Within r²SCAN+rVV10, MnWC2 in Amm2 is found to have a calculated E$_{gap}$ of 0.0 eV.